Computed values

compound	case	theory	remark	result
Ni at the grain boundary of a Σ7 (321)[-111] symmetric tilt bicrystal of fcc Rh	substituting for Rh, 3.7 solute atoms per nm²	r²SCAN	-	minimum Ni-Rh distance 2.40 Å; Bader charge qB of the Ni impurity 0.17 e; grain boundary expansion relative to the clean boundary, measured along the boundary normal -0.14 Å
monolayer of Al2Se2Te adopting the α-In2Se3 structure, layer sequence Te–Al–Se–Al–Se from top to bottom	relaxed from a polar start, fourfold metal below and sixfold above	HSE06 on r²SCAN+rVV10 geometries	not checked against measurements	theoretical Eg 0.92 eV
a-Al2O3 with OH coverage of 7.2 nm⁻²	C atom (in C12H33N4Zr; bonded to 2 H, N and C; one of 4 alike) of reacted Zr(NEtMe)4 (turned into C12H33N4Zr (with H from the slab, on O)), coverage 0.45 per nm²	r²SCAN ΔSCF on r²SCAN+rVV10 geometries	not checked against measurements; one small patch, and a learned potential made the glass; the surface is metastable, as it has a lower form; other products may be lower	C 1s core-level shift (CLS) vs. gas-phase TEMAZ C bonded to 2 H, N and C 0.03 eV; initial-state part of the C 1s shift (relative to C bonded to 2 H, N and C in gaseous Zr(NEtMe)4) 0.61 eV; final-state (screening) part of the C 1s shift (relative to C bonded to 2 H, N and C in gaseous Zr(NEtMe)4) -0.58 eV
amorphous oxide with a metal composition of In:Ga:Zn = 3:2:1	In atom (bonded to 6 O; 3.72 Å from the defect) at an O vacancy holding one H (charge -1; as H on metal; the missing O was bonded to 1 In, 1 Ga and 1 Zn; nearest metals In at 1.7 Å, Ga at 1.8 Å, Ga at 2.7 Å, Ga at 3.1 Å and In at 3.7 Å)	r²SCAN	such values missed their lab check, which had only other elements; a learned potential made the glass; metals trap two of the electrons, and in HSE06 such forms are almost never as stable as charge +1; includes a lasting rearrangement of the glass	¹¹⁵In quadrupolar coupling constant C_Q 123 MHz; quadrupolar asymmetry parameter ηQ 0.84
H/Ru(0001) (1 ML, fcc hollow)	Al atom (bonded to 3 H and N, and to 3 Ru of the surface) of intact adsorbed AlH3(NMe3), coverage 0.99 per nm²	r²SCAN ΔSCF on r²SCAN+rVV10 geometries	its lab check passed, but had no case like this; its calibration, in a metal, may not carry over	binding energy of the Al 2p3/2 photoemission line (zero at the Fermi level, calibrated using one measured line) 73.13 eV
Ge diffusion along the Σ5 (310)[001] symmetric tilt grain boundary in fcc Au	-	r²SCAN	this method missed its lab check	E_seg relative to the most stable bulk Au site (negative = bound) -0.55 eV
clean hexagonal 4H-SiC(11-20)	surface Si atom (bonded to H and 3 C; level with the adsorbate-free surface's top heavy atom) beside reacted PH3 (split into PH2 (on C) and H (on Si)), coverage 0.93 per nm²	r²SCAN+rVV10	other products may be lower	bond distance R(Si–H) 1.48 Å; shortest Si–C bond length 1.82 Å; length of the longest silicon–carbon bond 1.92 Å
V_Si–H complex near the a-SiO2/a-InGaZnO4 interface	1.8 Å into the amorphous SiO2 from interface 1	HISS	one site in one model; a metastable level in HSE06; includes a wider rearrangement of the stack; the same calculation in HSE06 missed its lab check	E(+1/0) − EV, with EV of amorphous InGaZnO4 2.86 eV; E(0/-1) − EV, with EV of amorphous InGaZnO4 2.17 eV